Simulation summary

When the 30° Shockley partial dislocation in SZn (space group F-43m) (Burgers vector 1/6⟨112⟩, line along ⟨110⟩, glide plane (111), core structure: glide set, unreconstructed, dipole array with cores 18 Å apart) is calculated with DFT-r2SCAN (remark: not checked against measurements), the shortest Zn-S bond length at the Zn core is 2.24 Å and the longest Zn–S bond length in the Zn dislocation core is 2.41 Å.